| Formula | Method | Largest long-lived d-shell local moment in the paramagnetic state [μ_B] | Largest unscreened (instantaneous) d-shell local moment [μ_B] | Quasiparticle mass enhancement factor m*/m_b |
|---|---|---|---|---|
| orthorhombic perovskite VCaO3 | PBEsol+DMFT | 0.443 | 1.575 | 1.702 |